Ge2SeTe (R3m), ultrathin sheet, 1 layer by vdW-DF-cx (remark: doubtful: it includes the strain energy of another functional's geometry) -> ΔHf -0.04 eV/atom
TiPt2CuAl2 (P2/m), neutral Ti-on-Pt antisite (13-fold site), 36-atom cell, from the pure elements by r2SCAN+SOC (remark: doubtful: it includes the strain energy of another functional's geometry) -> ΔEf 0.61 eV
Mg3Zr4 (I4/mmm) by LDA (remark: doubtful: it includes the strain energy of another functional's geometry) -> ΔHf 0.00 eV/atom
CuAl2AsSe2(100) (I-4m2), 7.9 Å film by r2SCAN -> electron affinity (EA) 4.25 eV
La4NiGa3 (Pmm2), La_Ni^×, 32-atom cell by r2SCAN -> displacement d_max of the most displaced host atom 0.979 Å
AgAl(001) (Fd-3m), 4.0 Å film by HISS (remark: doubtful: the k-mesh, or the interpolation on it, may be too coarse) -> average DOS within approximately ±0.2 eV of the Fermi level 0.328 states/eV per atom
HfSn3O8 (P2), neutral Cu interstitial, 24-atom cell, from the pure elements by SevenNet-0 (machine-learned potential) (remark: doubtful) -> ΔEf 3.45 eV
MnFe2Pt8(001) (C2/m), 11.8 Å film by HSE06 (remark: doubtful: it includes the strain energy of another functional's geometry) -> specific surface energy 1.92 J/m^2
body-centered tetragonal gallium(101), 9.5 Å film by HSE06 (remark: doubtful) -> work function Φ 3.95 eV; vs observed: Ga (Cmce): work function = 4.1 eV
Cd5ZnS6 (Pm), neutral Cd vacancy (site 5 of 5), 24-atom cell by r2SCAN -> average outward breathing displacement of the defect's nearest neighbours -0.027 Å, displacement d_max of the most displaced host atom 0.081 Å
Nb5Au (P2/m) by r2SCAN -> length of lattice vector a 4.646 Å, b 3.395 Å, unit-cell edge length c 7.136 Å, calculated density 10.32 g cm⁻³, average nearest-neighbor distance 2.802 Å, Au–neighbour distance averaged over the 14 closest atoms 3.041 Å
SiBi4Te7 (P-3m1), Pb substituting for Bi (site 1 of 2), 1 in 16 by HSE06 (remark: doubtful: it includes the strain energy of another functional's geometry) -> ΔE_sub 0.11 eV
SnSi3 (P-4m2), V_Si^× (site 3 of 5), 24-atom cell by PBEsol (remark: doubtful) -> net spin magnetic moment per cell 0.184 Bohr magnetons, maximum local spin moment 0.022 Bohr magnetons
TiV4Cr (C2/m), (010) surface, 8.3 Å film by r2SCAN -> average nearest-neighbor distance 2.415 Å, separation of the film's two opposite outermost atomic planes 6.237 Å, shortest interatomic distance 2.355 Å
Mg2Zn3Se4Te(11-20) (R3m), 6.2 Å film by PBEsol -> IP 5.74 eV
Cd2Zn2Hg2S3Se3 (Cm) by LDA -> ΔHf -0.50 eV/atom
SrCaAuAg(110) (F-43m), 7.9 Å film by PBEsol -> average DOS within approximately ±0.2 eV of the Fermi level 0.658 states/eV per atom
anti-NiAs-type niobium nitride, Sb_Nb, 1 in 18 by r2SCAN+SOC -> average DOS within approximately ±0.4 eV of the Fermi level 0.222 states/eV per atom
Ag2Al2S2TeSe (P1) by HSE06 -> ΘD (elastic) 239.8 K
δ-tungsten mononitride (P-6m2), Cr_W, 1 in 18 by PBEsol -> average DOS within approximately ±0.4 eV of the Fermi level 0.501 states/eV per atom, DOS spin polarization near EF 1.49 %, net spin magnetic moment per cell 1.898 Bohr magnetons, maximum local spin moment 1.765 Bohr magnetons
CaPtN (P4_2/mmc) by HSEsol -> average DOS within approximately ±0.4 eV of the Fermi level 0.238 states/eV per atom
RuIr4Co3(110) (P4/mmm), 3.7 Å film by r2SCAN+rVV10 (remark: doubtful: it includes the strain energy of another functional's geometry) -> specific surface energy 3.10 J/m^2
AgZn2MnS4 (I-42m), In_Zn, 1 in 8 by r2SCAN -> length of lattice vector a 5.442 Å, unit-cell edge length c 11.36 Å, mean dopant-site bond length (CN = 4) 2.475 Å, change in average atomic volume 2.255 %
B4 magnesium selenide, Bi_Se, 1 in 36 by r2SCAN0 -> net spin magnetic moment per cell 1 Bohr magnetons, maximum local spin moment 0.350 Bohr magnetons
hexagonal Mn3Ge (P6_3/mmc), Rh_Ge, 1 in 6 by TPSS -> average DOS within approximately ±0.4 eV of the Fermi level 1.017 states/eV per atom, DOS spin polarization near EF -24.91 %, net spin magnetic moment per cell 59.95 Bohr magnetons, maximum local spin moment 3.320 Bohr magnetons
Zr2ZnN (Cmcm) by PET-MAD-S 1.6 (machine-learned potential) -> ΔHf -1.18 eV/atom
Sc2ZrN2 (R-3m), In_Sc, 1 in 14 by r2SCAN -> average DOS within approximately ±0.4 eV of the Fermi level 0.495 states/eV per atom
LaLuTa2N4O2 (Fmm2) by mBJ (remark: doubtful) -> direction-averaged hole mass mh (harmonic mean) 0.682 m0
ZrCo2As2 (P4/nmm) by MACE-MPA-0 (machine-learned potential) -> bulk modulus 176 GPa
Ca5AuSi2 (Fmmm), Hf_Ca (site 2 of 3), 1 in 20 by MS-B86bl (remark: doubtful: it includes the strain energy of another functional's geometry) -> ΔE_sub 0.91 eV
Mg3Zn3S2Te4 (Cm), Te_Zn^× (site 2 of 3), 36-atom cell, from the pure elements by LDA (remark: doubtful: it includes the strain energy of another functional's geometry) -> ΔEf 2.54 eV
Ta2V3Sn (P6_3/mmc), Ga_Sn, 25% Ga by LDA -> average DOS within approximately ±0.4 eV of the Fermi level 1.132 states/eV per atom